Relaxed structures from a DFT study of CHCNH adsorbed on Pt(111)

They can include metastable forms and reference structures, such as a clean host or a free molecule. Learned potentials proposed many of the starting structures, and made any amorphous part.

A slab (C2H2NPt76), relaxed in rev-vdW-DF2 with the first 38 atoms held:
81
Lattice="12.1874 0 0 -6.0937 10.5546 0 0 0 22.5" pbc="T T F"
Pt 0 0 6
Pt 4.811 0.555 6
Pt 9.622 1.111 6
Pt 2.245 1.667 6
Pt 7.056 2.222 6
Pt -0.321 2.777 6
Pt 4.49 3.333 6
Pt 9.301 3.889 6
Pt 1.924 4.444 6
Pt 6.735 5 6
Pt -0.641 5.555 6
Pt 4.169 6.111 6
Pt -3.207 6.666 6
Pt 1.604 7.222 6
Pt 6.414 7.777 6
Pt -0.962 8.333 6
Pt 3.849 8.888 6
Pt -3.528 9.444 6
Pt 1.283 9.999 6
Pt 3.207 0.37 8.283
Pt 8.018 0.926 8.283
Pt 0.641 1.481 8.283
Pt 5.452 2.037 8.283
Pt 10.263 2.592 8.283
Pt 2.886 3.148 8.283
Pt 7.697 3.703 8.283
Pt 0.321 4.259 8.283
Pt 5.132 4.814 8.283
Pt -2.245 5.37 8.283
Pt 2.566 5.925 8.283
Pt 7.377 6.481 8.283
Pt 0 7.036 8.283
Pt 4.811 7.592 8.283
Pt -2.566 8.147 8.283
Pt 2.245 8.703 8.283
Pt -5.132 9.258 8.283
Pt -0.321 9.814 8.283
Pt 4.49 10.369 8.283
Pt 1.603 0.187 10.532
Pt 11.233 1.305 10.534
Pt 3.872 1.843 10.538
Pt 8.664 2.415 10.534
Pt 1.297 2.973 10.532
Pt 6.103 3.512 10.536
Pt -1.271 4.089 10.535
Pt 3.539 4.632 10.54
Pt 8.338 5.196 10.535
Pt 5.769 6.304 10.538
Pt -1.6 6.862 10.54
Pt -4.186 7.973 10.54
Pt -1.918 9.63 10.539
Pt 6.446 0.712 10.583
Pt 0.981 5.769 10.56
Pt 3.205 7.418 10.58
Pt 0.655 8.52 10.579
Pt 5.416 9.079 10.584
Pt 2.888 10.183 10.569
Pt 0.036 0.04 12.837
Pt 4.843 0.572 12.842
Pt 9.665 1.203 12.812
Pt 2.272 1.685 12.824
Pt 7.072 2.272 12.839
Pt -0.294 2.812 12.829
Pt 4.509 3.344 12.833
Pt 9.311 3.936 12.829
Pt 1.945 4.443 12.831
Pt 6.747 5.03 12.83
Pt -0.642 5.572 12.833
Pt 4.197 6.113 12.829
Pt -3.209 6.696 12.827
Pt 6.411 7.809 12.841
Pt -0.977 8.357 12.83
Pt -3.518 9.474 12.83
Pt 1.583 7.164 12.952
Pt 3.88 8.954 12.972
Pt 1.313 10.064 12.971
C 2.481 9.239 14.453
C 1.921 7.946 14.803
H 2.773 9.918 15.268
H 1.291 6.485 15.945
N 1.698 7.426 15.923

A slab (C2H2NPt76), relaxed in rev-vdW-DF2 with the first 38 atoms held:
81
Lattice="12.1874 0 0 -6.0937 10.5546 0 0 0 22.5" pbc="T T F"
Pt 0 0 6
Pt 4.811 0.555 6
Pt 9.622 1.111 6
Pt 2.245 1.667 6
Pt 7.056 2.222 6
Pt -0.321 2.777 6
Pt 4.49 3.333 6
Pt 9.301 3.889 6
Pt 1.924 4.444 6
Pt 6.735 5 6
Pt -0.641 5.555 6
Pt 4.169 6.111 6
Pt -3.207 6.666 6
Pt 1.604 7.222 6
Pt 6.414 7.777 6
Pt -0.962 8.333 6
Pt 3.849 8.888 6
Pt -3.528 9.444 6
Pt 1.283 9.999 6
Pt 3.207 0.37 8.283
Pt 8.018 0.926 8.283
Pt 0.641 1.481 8.283
Pt 5.452 2.037 8.283
Pt 10.263 2.592 8.283
Pt 2.886 3.148 8.283
Pt 7.697 3.703 8.283
Pt 0.321 4.259 8.283
Pt 5.132 4.814 8.283
Pt -2.245 5.37 8.283
Pt 2.566 5.925 8.283
Pt 7.377 6.481 8.283
Pt 0 7.036 8.283
Pt 4.811 7.592 8.283
Pt -2.566 8.147 8.283
Pt 2.245 8.703 8.283
Pt -5.132 9.258 8.283
Pt -0.321 9.814 8.283
Pt 4.49 10.369 8.283
Pt 1.63 0.16 10.529
Pt 6.428 0.741 10.532
Pt 11.247 1.269 10.531
Pt 3.862 1.851 10.53
Pt 8.675 2.4 10.522
Pt 1.297 2.951 10.534
Pt 6.111 3.529 10.537
Pt -1.257 4.057 10.543
Pt 3.534 4.632 10.538
Pt 5.777 6.294 10.54
Pt 5.478 9.039 10.536
Pt 2.907 10.166 10.533
Pt 8.37 5.203 10.583
Pt 0.957 5.741 10.584
Pt -1.589 6.846 10.57
Pt 3.168 7.391 10.624
Pt -4.131 7.924 10.594
Pt 0.653 8.502 10.557
Pt -1.901 9.62 10.551
Pt 4.832 0.614 12.831
Pt 9.666 1.087 12.829
Pt 2.278 1.666 12.834
Pt 7.076 2.233 12.824
Pt -0.282 2.696 12.833
Pt 4.516 3.343 12.833
Pt 9.284 3.805 12.817
Pt 1.961 4.422 12.816
Pt 6.769 5.001 12.84
Pt -0.949 8.459 12.842
Pt 3.933 8.905 12.842
Pt -3.517 9.482 12.847
Pt 1.336 10.037 12.804
Pt -6.049 10.527 12.834
Pt -0.676 5.385 12.867
Pt 4.248 6.098 12.856
Pt 6.485 7.761 12.863
Pt 1.753 7.248 12.995
Pt -3.129 6.7 13.068
C -0.528 7.202 14.322
C -1.668 6.328 14.458
N 0.709 7.214 14.82
H -1.938 5.798 15.379
H 0.938 6.458 15.479

A slab (C2H2NPt76), relaxed in rev-vdW-DF2 with the first 38 atoms held:
81
Lattice="12.1874 0 0 -6.0937 10.5546 0 0 0 22.5" pbc="T T F"
Pt 0 0 6
Pt 4.811 0.555 6
Pt 9.622 1.111 6
Pt 2.245 1.667 6
Pt 7.056 2.222 6
Pt -0.321 2.777 6
Pt 4.49 3.333 6
Pt 9.301 3.889 6
Pt 1.924 4.444 6
Pt 6.735 5 6
Pt -0.641 5.555 6
Pt 4.169 6.111 6
Pt -3.207 6.666 6
Pt 1.604 7.222 6
Pt 6.414 7.777 6
Pt -0.962 8.333 6
Pt 3.849 8.888 6
Pt -3.528 9.444 6
Pt 1.283 9.999 6
Pt 3.207 0.37 8.283
Pt 8.018 0.926 8.283
Pt 0.641 1.481 8.283
Pt 5.452 2.037 8.283
Pt 10.263 2.592 8.283
Pt 2.886 3.148 8.283
Pt 7.697 3.703 8.283
Pt 0.321 4.259 8.283
Pt 5.132 4.814 8.283
Pt -2.245 5.37 8.283
Pt 2.566 5.925 8.283
Pt 7.377 6.481 8.283
Pt 0 7.036 8.283
Pt 4.811 7.592 8.283
Pt -2.566 8.147 8.283
Pt 2.245 8.703 8.283
Pt -5.132 9.258 8.283
Pt -0.321 9.814 8.283
Pt 4.49 10.369 8.283
Pt 1.61 0.195 10.538
Pt 6.412 0.753 10.538
Pt 8.636 2.421 10.546
Pt 8.337 5.178 10.532
Pt 5.778 6.3 10.531
Pt -1.595 6.845 10.524
Pt 3.207 7.419 10.534
Pt -4.164 7.965 10.531
Pt 0.641 8.524 10.532
Pt 5.451 9.085 10.529
Pt -1.922 9.636 10.539
Pt 2.887 10.203 10.535
Pt 11.229 1.329 10.573
Pt 3.856 1.864 10.554
Pt 1.288 2.968 10.565
Pt 6.048 3.52 10.607
Pt -1.267 4.051 10.602
Pt 3.542 4.624 10.559
Pt 0.987 5.731 10.58
Pt 4.84 0.552 12.838
Pt 9.603 1.135 12.836
Pt 2.275 1.582 12.833
Pt 9.275 3.923 12.848
Pt 6.745 5.038 12.842
Pt -0.668 5.627 12.833
Pt 4.21 6.208 12.809
Pt -3.202 6.681 12.829
Pt 1.599 7.323 12.839
Pt 6.429 7.801 12.826
Pt -0.964 8.362 12.838
Pt 3.842 8.941 12.833
Pt -3.522 9.421 12.832
Pt 1.28 10.047 12.835
Pt 6.083 10.547 12.813
Pt 7.046 2.254 12.86
Pt 1.91 4.606 12.868
Pt -0.367 2.802 12.992
Pt 4.5 3.368 13.043
C 1.913 2.934 14.298
C 3.075 3.721 14.454
N 0.661 2.83 14.832
H 0.51 1.974 15.382
H 3.316 4.297 15.355
